Simulation summary

The (110) surface of zinc-blende AlAs (space group F-43m) (10.1 Å film) was studied in PET-OMat-S (machine-learned potential), where its surface energy per unit area equals 0.72 J m⁻².

Within DFT-PBEsol, the (101) surface of KInTe2 (space group I4/mcm) (5.5 Å film) is found to have an E_vac − E_VBM of 4.50 eV.

Within DFT-PBEsol, Zn4S3Te (space group P3m1) is found to have a formation energy from the elements of -0.65 eV per atom.

Within DFT-PBE, a neutral O vacancy (next to 2 Al and 1 Sc) in ScAl3O6 (space group Cm) (30-atom cell) is found to have an average nearest-neighbor outward relaxation at the defect site of -0.018 Å and a maximum change in position of a host atom of 0.138 Å.

Within DFT-PBEsol, SrZrO2 (space group R3m) (remark: doubtful: the gap is so narrow that the bands may be inverted) is found to have an effective mass of electrons of 1.10 mₑ.

Within PW91, the (1 0 0) face of NbMo (space group Cmmm) (12.8 Å film) is found to have an average DOS within approximately ±0.2 eV of the Fermi level of 0.956 states/eV per atom.

A sheet of CuFeCl4 (space group C2/m) (1 layer) was studied in DFT (LDA), where its workfunction equals 6.21 eV.

The (110) surface of KI (space group Pm-3m) (12.3 Å film) was studied in DFT-PBE, where its calculated lowest direct band-gap energy E_dir equals 3.039 eV. Measurements on bulk KI (rocksalt, Fm-3m) find a band gap of 6.0 eV.

Within DFT-r2SCAN, the (10-11) face of Cu2Al3 (space group R-3m) (9.8 Å film) is found to have a workfunction of 4.29 eV.

The (11-20) face of FeCo2 (space group P-6m2) (3.7 Å film) was studied in DFT-PBEsol, where its workfunction equals 4.32 eV.

Within rev-vdW-DF2, phosphorus substituting for selenium (P(Se)) in WMoSeSTe2 (space group P3m1) (1 in 4) is found to have a calculated E_LUMO − E_HOMO of 0.000 eV.

PtAu (space group P4/mmm) was studied in DFT-r2SCAN, where its volume equals 16.4 Å^3/atom.